First-principles data

| crystal | space group | functional | maximum spin magnetic moment on a single atom [μ_B] |
|---|---|---|---|
| trigonal Na2MnF6 | P-3m1, No. 164 | DFT-r2SCAN | 2.830 |
| monoclinic CrMn2S3 | C2/m, No. 12 | DFT-HSE06 | 3.978 |